Calculated properties

PBE0-D3(BJ)//ωB97X-D3(BJ) gives the gas-phase ion-pair formation e⁻ + HfI(NMe2) → HfI⁺ + NMe2⁻ + e⁻ (remark: not checked against measurements) a thermochemical threshold energy at 0 K of 10.46 eV. ωB97M(2)//PBE0-D3(BJ) gives the gas-phase reaction Sb(NHMe)3 → SbH(NHMe)2 + HN=CH2 (remark: not checked against measurements) a reaction enthalpy at 298 K of 120.6 kJ/mol. r2SCAN+rVV10 predicts that initially bare m-ZrO2(-111) after adsorption of 5.3 HBr/nm² (surface area of 1.33 nm² per cell) (remark: a rebuilt layer, which a real surface needn't reach; from a provisional projection) has a mean H-O ICOHP (added H bonded to 1 O) of -8.84 eV and a mean H-O bond order ICOBI (added H bonded to 1 O) of 0.72. r2SCAN+rVV10//rev-vdW-DF2 predicts that CH3CHCH2 adspecies on the Al termination of CuAl2(001) (theta phase) (remark: the same calculation in rev-vdW-DF2 missed its lab check on binding energies) has a harmonic free energy of adsorption at 10 Pa (200 °C) of -0.01 eV, a harmonic free energy of adsorption at 10 Pa (300 °C) of 0.26 eV and a harmonic free energy of adsorption at 10 Pa (400 °C) of 0.52 eV. HSE06-D3(BJ) predicts that the band of the Al-O stretch of OH bonded to two Al (mixed with the motion of the slab's own bonds; one mode per cell) at the reacting site after the step O-H* + SiMe3Cl → O-SiMe3* + HCl on hydroxylated α-Al2O3(0001), with 15.3 bridging OH per nm² (1.4 nm² cell) (remark: not checked against measurements; the product may have lower forms; less sure, as it couples to atoms that were held) has an infrared intensity (per cell, field normal to the surface) of 4.1 km/mol. rev-vdW-DF2//r2SCAN+rVV10 predicts that the reaction N-H* + Mo(NtBu)2(NMe2)2 → N-Mo(NtBu)2(NMe2)* + HNMe2 (Mo(NtBu)2(NMe2)2 = bis(tert-butylimido)bis(dimethylamido)molybdenum) at a full inhibitor layer of acetylacetone (enol) (bound by Hacac + NH2* → C5H7O2* + NH3; 3.4 per nm²), less one molecule per cell, on amorphous Si3N4, surface groups: 4.3 NH2/nm² + 4.3 NH/nm² (A = 1.16 nm² per cell) (remark: not checked against measurements; crowded by its periodic images; from a constrained structure, not a true saddle; its edge-sharing tetrahedra may be unusually reactive; one patch of a glass that a learned potential made; the slab has a lower form) has an activation barrier (from the adsorbed state) of 3.44 eV. transition-state theory on ωB97M-V//r2SCAN+rVV10 with a CCSD(T) cluster correction gives the etch step (*O)2SiF2 + HCl(g) → (*O)SiClF2 + *OH (HCl breaking the Si-O back bond; once the site has reacted with 1 HF) on hydroxylated (101) surface of α-cristobalite SiO2 with 4.9 single silanol groups nm⁻² (surface area of 1.63 nm² per cell) (remark: r2SCAN+rVV10 missed its lab check on barriers) a log10 of the rate of crossing the barrier in s⁻¹ (from the gas at 1 Torr, per free site, 25 °C) of -21.6, a log10 of the rate of crossing the barrier in s⁻¹ (from the gas at 1 Torr, per free site, 250 °C) of -11.4, a log10 of the rate of crossing the barrier in s⁻¹ (from the gas at 1 Torr, per free site, 600 °C) of -5.9, a log10 of the rate constant of crossing the barrier in s⁻¹ (from the adsorbed state, 25 °C) of -18.5, a log10 of the rate constant of crossing the barrier in s⁻¹ (from the adsorbed state, 250 °C) of -5.5 and a log10 of the rate constant of crossing the barrier in s⁻¹ (from the adsorbed state, 600 °C) of 1.4. r2SCAN+rVV10 gives a C atom (in C2H5O2; bonded to H, 2 O and C) of reacted acetic acid (turned into C2H5O2 (with H from the slab, on Si)) on hydrogen-terminated silicon (110) with one hydrogen atom on each outermost silicon atom (adsorption density 0.80 nm⁻²) (remark: other products may be lower) a bond length C-H of 1.10 Å, a shortest bond length C-O of 1.41 Å, a longest bond length C-O of 1.42 Å, a bond length C-C of 1.51 Å and a height above the adsorbate-free surface's top heavy atom of 2.6 Å. optB88-vdW//rev-vdW-DF2 predicts that RuH(PF3)(ads) on RuAl(100) with Al termination (remark: the same calculation in rev-vdW-DF2 missed its lab check) has a formation energy (against Ru(s), HF(g), PH3(g) and H2(g)) of -2.67 eV. RPBE on rescaled r2SCAN geometries gives F trapped at a vacancy in Al (Fm-3m) (F next to 3 Al) (remark: not checked against measurements) a binding energy of interstitial F to the vacancy (positive if they attract, without zero-point energy) of 0.96 eV and a binding energy of interstitial F to the vacancy (positive if they attract, with zero-point energy from r2SCAN) of 0.96 eV. optB88-vdW//rev-vdW-DF2 predicts that the reaction SiH2* → SiH* + H* on Si-terminated C54-TiSi2(111) (remark: the same calculation in rev-vdW-DF2 missed its lab check; the surface itself rearranges) has an activation barrier from the adsorbed reactant of 0.46 eV. DFT-r2SCAN gives an interstitial O2 molecule in a-InGaZnO of composition In:Ga:Zn = 1:4:1 (site bordering a void, geometry at charge 0: spin-triplet O2, one O without metal bonds, the other with d(O–In) = 2.62 Å) (remark: a learned potential made the glass; not checked against measurements, and a related check on crystals missed; one site in one model; includes a lasting rearrangement of the glass) a transition level below conduction band (0/-2) of 0.83 eV and a transition level below conduction band (0/-1) of 1.01 eV.